rock salt lead monotelluride (Fm-3m), ε_[001] = +1%, uniaxial by GFN1-xTB (tight binding) -> total energy per atom referenced to zero strain 2.937 meV/atom, uniaxial stress (tension positive) 3.037 GPa